When orthorhombic TaMoSi (Cmcm, #63) is calculated with HSE06 (remark: doubtful: it includes the strain energy of another functional's geometry), the formation energy is -0.40 eV per atom. When trigonal GeSn6C (P3m1, #156) (+2.4% isotropic strain within the (0001) plane) is calculated with r2SCAN, the density of states within about 0.2 eV of the Fermi level is 0.286 states/eV per atom, the energy relative to the unstrained cell is 9.742 meV/atom and the mean in-plane stress, positive in tension is 2.232 GPa. When tetragonal TiPtZn (P4mm, #99) is calculated with PET-OMat-S (machine-learned potential) (remark: without LO-TO splitting), the highest zone-center phonon is 271 cm⁻¹. We ran r2SCAN on tetragonal Pt4Ag3 (I4/mmm, #139) and found that its density of states within about 0.2 eV of the Fermi level is 0.906 states/eV per atom.